Simulation summary

Compound & Space group & Case & Method & Remark & Result \\
\hline
rhombohedral PtV$_{2}$Ge$_{4}$ & R$\bar{3}$m, #166 & using the PtNi$_{2}$Ge$_{4}$ cell parameters & HSE06 & - & density of states within about 0.2 eV of the Fermi energy 0.315 states/eV per atom; spin polarization near the Fermi level 63.55 %; largest local spin magnetic moment μ$_{spin}$ 2.038 μ_B \\
Hf3Mn2Ag & P4/mmm & at 10 GPa & LDA & - & density of states within about 0.2 eV of the Fermi energy 0.738 states/eV per atom \\
HfTiCu & P4/nmm & - & LDA & - & density of states within about 0.2 eV of the Fermi energy 0.644 states/eV per atom \\
FeCo2Ga3 & P4/mmm & +3% biaxial strain in the (001) plane & MVS & doubtful: the cells may be in different spin or electronic states, so their differences needn't come from the stated change & density of states within about 0.2 eV of the Fermi energy 0.825 states/eV per atom; spin polarization near the Fermi level -34.34 %; largest local spin magnetic moment μ$_{spin}$ 2.271 μ_B \\